We ran DFT (r2SCAN) on orthorhombic BaH6PdSr in Aea2 and found that its net spin moment is 0.00 μ_B/atom.